PBEsol ΔSCF on r2SCAN+rVV10 geometries run on α-cristobalite SiO2(101) with 4.9 single silanols per nm², V atom (in C6H13O3V; bonded to 3 O, and to 2 O of the surface) of the adsorbed product of the step O-VO(OiPr)2* + H → O-VO(OiPr)(OCMe2)* + H2 (earlier: VO(OiPr)3 binds at O-H and loses OiPr as iPrOH), coverage 0.61 per nm² (remark: not checked against measurements; the product may have lower forms; about the mean of a spin-split line; less sure for a transition metal in a compound) finished: core-level V 2p3/2 binding-energy shift (relative to V bonded to 4 O in gaseous VO(OiPr)3) = -1.05 eV